| compound | symmetry | system | theory | D(E) averaged from about 0.4 eV below to about 0.4 eV above E_F [states/eV per atom] |
|---|---|---|---|---|
| Sc₄Cu₂GaAl | R3̄m, No. 166 | Si-on-Al substitution (SiAl), 1 out of 4 | r2SCAN+SOC | 0.620 |